crystal, space group, method, 4d-projected local density of states at the Fermi level per eV per yttrium atom, 3d-projected local density of states at the Fermi level per eV per scandium atom, 4d-projected local density of states at the Fermi level per eV per zirconium atom, 6s-projected local density of states at the Fermi level per eV per bismuth atom, 6p-projected local density of states at the Fermi level per eV per bismuth atom
Bi4ZrScY2, "P2/m, no. 10", r2SCAN+rVV10, 0.34, 0.42, 1.12, 0.004, 0.099